Computed values

We ran r2SCAN meta-GGA on a Cd-for-Sc substitution in wolframite-type scandium orthotantalate (P2/c, monoclinic) (1 out of 4) and found that its cell length a is 4.840 Å, its b-axis lattice constant is 5.742 Å, its unit-cell edge length c is 5.145 Å, its average nearest-neighbor distance at the 6-coordinate dopant site is 2.233 Å and its atomic volume change ΔΩ/Ω0 is 2.274 %.
When a Sn-for-Al substitution in Ag2CuAl (P4mm, tetragonal) (1 out of 8) is calculated with r2SCAN meta-GGA, the cell length a is 3.002 Å, the unit-cell edge length c is 6.852 Å, the average nearest-neighbor distance at the 13-coordinate dopant site is 2.864 Å and the atomic volume change ΔΩ/Ω0 is 2.116 %.